First-principles data

SiCl4 adsorbed on W(110)
functional: rev-vdW-DF2
ΔE_ZPE,ads: 0 eV
net charge of the adsorbed species by Bader analysis: -0.17 e
ΔΦ (after minus before adsorption) at one adsorbate per 1.14 nm²: -0.84 eV
highest unscaled harmonic adsorbate frequency ω_max: 572 cm^-1

gaseous Mo(O)HCl⁻, anion of: chlorohydridooxomolybdenum
functional: ωB97M-V//ωB97X-D3(BJ)
GS spin multiplicity: 2

cubic ruthenium aluminide (Pm-3m, No. 221), vacancy-mediated Au diffusion, replacing ruthenium, with a ruthenium-site vacancy as its partner
functional: PBEsol on r2SCAN geometries
remark: not checked against measurements; an upper bound; activation energies built on it missed their lab check
3D migration barrier: 2.55 eV
energy of the highest solute–vacancy exchange transition state above the lowest-energy solute–vacancy pair: 2.11 eV

amorphous SiOCN with 11 at.% H (Si40O40N18C10H14 model), reaction Si-O + H2O → Si-OH + H-O of one molecule with one Si-O bond, for one 1.66 Å bond taken as typical, with O (2-fold coordinated by Si, bond angle 120°) displaced from the attacked Si (coordinated to 2 O, 1 N and 1 C)
functional: transition-state theory on r2SCAN+rVV10
remark: not checked against measurements; the glass is a bond-switching model; the attacked bond doesn't fully break; no tunnelling or back reaction
log10 of the frequency factor in s⁻¹ at 25 °C, zero-point term included: 13.1
log10 of the rate constant in s⁻¹ from the pre-reaction complex at 400 °C: -2.8
log10 per-bond rate (s⁻¹, equilibrated with 1 bar of gas, 400 °C): -6.4
log10 of the frequency factor in s⁻¹ at 400 °C, zero-point term included: 12.2
log10 of the rate constant in s⁻¹ from the pre-reaction complex at 900 °C: 3.3
log10 per-bond rate (s⁻¹, equilibrated with 1 bar of gas, 900 °C): -1.5

reduced-density amorphous InGaZnO4 (ρ = 5.24 g cm⁻³), Zn atom (bonded to 4 O at 1.87 to 2.13 Å), no defects, quench #7
functional: LAK on r2SCAN geometries
remark: such values missed their lab check; a learned potential made the glass; the sign means little, as η is near 1
⁶⁷Zn C_Q: 28.9 MHz

monolayer α-In2Se3 (tetrahedral side up) sliding over monolayer α-In2Se3 (tetrahedral side down) from the AbBcA BaCcB to the AbBcA CbAaC configuration, sites labeled bottom to top, uppercase for anions and lowercase for cations
functional: HSE06-D3(BJ) on r2SCAN+rVV10 geometries
remark: not checked against measurements; a layer's own planes slip at some shifts, so it may keep its form only by symmetry
change in the electrostatic potential step (top vacuum minus bottom vacuum): -26.5 mV
switchable vertical polarization in 2D (half the absolute difference in areal dipole density between the two states): 0.117 pC/m

Ru(0001), with a quarter layer of O in hcp hollows (2×2), Ru atom (bonded to 10 C) of intact adsorbed RuCp2, coverage 0.99 per nm²
functional: r2SCAN ΔSCF on r2SCAN+rVV10 geometries
remark: not checked against measurements; less sure for a transition metal in a compound
core-level Ru 3d5/2 binding-energy shift (relative to Ru bonded to 10 C in gaseous RuCp2, after adding the adsorbate-free surface's work function): -0.32 eV
initial-state part of the Ru 3d5/2 shift (relative to Ru bonded to 10 C in gaseous RuCp2, after adding the adsorbate-free surface's work function): 1.42 eV
final-state (screening) part of the Ru 3d5/2 shift (relative to Ru bonded to 10 C in gaseous RuCp2, after adding the adsorbate-free surface's work function): -1.74 eV

beta-Si3N4 (P63/m), interstitial C, charge -1, spin 1/2, about Cs symmetry
functional: PBEsol on HSE06 geometries
sum of C atomic spin populations: 0.04 electrons
sum of N atomic spin populations: 0.88 electrons
sum of Si atomic spin populations: 0.08 electrons

gas-phase dissociation SiCl2(NMe2) → SiCl2 + NMe2
functional: CCSD(T)//ωB97X-D3(BJ)
remark: not checked against measurements
0 K bond dissociation energy: 2.28 eV

the aqueous equilibrium [In(H2O)6]³⁺ + C2H2O2S²⁻ ⇌ [In(C2H2O2S)(H2O)4]⁺ + 2 H2O, ligand, in any protonation state: thioglycolate
functional: r2SCAN-D4/SMD//B3LYP-D4 with no outer waters
remark: the same calculation in ωB97M-V/SMD missed its lab check; the method's mean absolute error on like measurements is 8.8 log units
log₁₀ K_bind (25 °C): 37.7

alpha-aluminum oxide (R-3c, No. 167), Fe interstitial, charge state +2, free-carrier scattering neglected, defect concentration 1 × 10²⁰ cm⁻³, directionally averaged
functional: r2SCAN + T-matrix and Boltzmann transport
remark: this method missed its lab check on dopants that give free carriers; the defect's scattering is probably a little low
κ_lat at 300 K with defect-induced IFC changes alone (defect mass set to zero): 32.7 W m-1 K-1

c-boron arsenide, Si substituting for As, charge -1, atom: Si with 4 B at 2.03 Å, part of the defect
functional: HSE06 ΔSCF on r2SCAN geometries
remark: such values missed their lab check; the frozen core may make Si's shifts 10 to 20% too large
Si 2p core-level shift with respect to Si_B in the +1 charge state: -2.69 eV

non-crystalline Ga-Zn oxide of metal composition Ga:Zn = 1:5, O atom (bonded to 1 Ga and 2 Zn; 3.25 Å from the defect) at an O vacancy holding one H (charge -1; as H on metal; the missing O was bonded to 2 Ga and 1 Zn; nearest metals Ga at 1.7 Å, Zn at 1.8 Å, Ga at 2.5 Å, Zn at 3.1 Å and Zn at 3.3 Å)
functional: LAK on r2SCAN geometries
remark: such values missed their lab check; a learned potential made the glass; metals trap two of the electrons, and in HSE06 such forms are almost never as stable as charge +1
¹⁷O QCC (C_Q): 3.43 MHz

H-terminated Si(111) (one H per top-layer Si atom), F atom (bonded to Si of the surface; one of 2 alike) of reacted F2 (split into 2 × F (on Si)), 0.87 nm⁻² coverage
functional: HSE06 ΔSCF on r2SCAN+rVV10 geometries
remark: other products may be lower
F 1s XPS binding energy referred to the vacuum level of the surface before adsorption and calibrated to a single measured peak: 690.12 eV

gallium(III) phosphide, W substituting for Ga
functional: r²SCAN
nearest-neighbour distance dNN of W (neighbour: P), charge +1: 2.37 Å
W dopant offset from the lattice site at q = +1: 0.05 Å
nearest-neighbour distance dNN of W (neighbour: P), charge 0: 2.35 Å
W dopant offset from the lattice site at q = 0: 0.02 Å
nearest-neighbour distance dNN of W (neighbour: P), charge -1: 2.32 Å
W dopant offset from the lattice site at q = -1: 0.01 Å

wurtzite GaN (P63mc), Cu on Ga's site, charge +1, spin 3/2, about C3v symmetry, nucleus: Ga with 4 N at 1.93 to 1.97 Å, 3.2 Å from the atom with the most spin, mean of 9 alike
functional: r2SCAN on HSE06 geometries
remark: the isotropic part lacks core polarization; in a test radical the isotropic part was over 25% off the all-electron value
A_iso(⁶⁹Ga): -23.1 MHz
b(⁶⁹Ga) (axial hf term, A∥ = a + 2b): 1.18 MHz

bare Mo(110), C atom (bonded to 3 H and C) of intact adsorbed Si(nPr)Cl3, coverage 0.89 per nm²
functional: RPBE ΔSCF on r2SCAN+rVV10 geometries
remark: its lab check passed, but had no case like this; at best metastable, as a reacted form is lower
binding energy Eb of the carbon 1s level with respect to the Fermi energy after calibration to one experimental line: 284.88 eV

the gas-phase dissociation SnF2(OH)2 → SnF2(OH) + OH
functional: B2GP-PLYP-D3(BJ)//ωB97X-D3(BJ)
remark: not checked against measurements
0 K bond dissociation energy: 3.67 eV

the gas-phase reaction HfCpCl3 + Si(OH)(CH3)(OSiH3)2 → Hf(OSi(CH3)(OSiH3)2)Cl3 + CpH, second reactant: a molecular model of a silanol beside a methyl; surface modeled: a low-k organosilicate
functional: r2SCAN-D4//ωB97X-D3(BJ)
remark: not checked against measurements
298 K reaction enthalpy: -2.7 kJ mol⁻¹

gas-phase dissociative ionization e⁻ + SnMe3F → SnMe2F⁺ + CH3 + 2 e⁻
functional: r2SCAN-D4//ωB97X-D3(BJ)
remark: not checked against measurements
thermodynamic threshold (T = 0 K): 9.81 eV

4H-silicon carbide, carbon divacancy, C(h) and C(k) sites, total magnetization 1 μ_B (q = +3) and 0 μ_B (q = +2)
functional: HISS
remark: the pair isn't bound at some charges; one vibration describes it poorly; such barriers missed their lab check, and real ones can be far lower
classical h⁺ capture barrier (CCD curve crossing, q_initial = +2): 0.00 eV
Marcus barrier for hole capture in charge state +2: 0.00 eV

TaBr4 adsorbed on Al-terminated Al3Ta(110)
functional: optB88-vdW//rev-vdW-DF2
remark: the same calculation in rev-vdW-DF2 missed its lab check on binding energies
Gibbs adsorption energy within the harmonic approximation at 200 °C and 10 Pa: -1.89 eV
Gibbs adsorption energy within the harmonic approximation at 300 °C and 10 Pa: -1.59 eV
Gibbs adsorption energy within the harmonic approximation at 400 °C and 10 Pa: -1.30 eV

Mn in place of one Ir atom 2.2 Å below the stepped Ir(211) surface
functional: r2SCAN+rVV10 on rescaled rev-vdW-DF2 geometries
remark: the same calculation in rev-vdW-DF2 missed its lab check on pure metals; its moment differs between functionals, so its structure may too
substitution energy relative to an isolated Mn atom and bulk Ir: -4.69 eV
E_segr from a like site at 4.6 Å depth to this site (negative if exothermic): -0.41 eV

single gas-phase pair of neutral Sn and Pt atoms, lowest state found, referenced to the free atoms
functional: scalar-relativistic CCSD(T)
remark: not checked against measurements; lacks spin-orbit coupling, which matters here
pair potential V(r) at r = 1.1 Å: 202.4 eV
pair potential V(r) at r = 1.2 Å: 130.7 eV
pair potential V(r) at r = 1.3 Å: 84.35 eV
pair potential V(r) at r = 1.4 Å: 53.18 eV
pair potential V(r) at r = 1.5 Å: 32.16 eV
pair potential V(r) at r = 1.6 Å: 18.46 eV